## triclinic Pd2AsO4 (P-1)
r²SCAN results
average Bader volume per Pd atom: 14.5 Å3
average Bader volume per As atom: 15.4 Å3
average Bader volume per O atom: 11.7 Å3

## orthorhombic lithium protactinium zirconium sulfide LiPaZrS4 (Imma)
r²SCAN results
average Bader volume per Li atom: 4.0 Å3
average Bader volume per Pa atom: 20.0 Å3
average Bader volume per Zr atom: 13.6 Å3
average Bader volume per S atom: 31.3 Å3